DFT results

crystal & symmetry & functional & remark & highest phonon wavenumber at q = 0 (without LO–TO splitting) [1/cm] \\
\hline
CsBr$_{2}$F & #123 & DFT-r2SCAN & without LO-TO splitting & 276 \\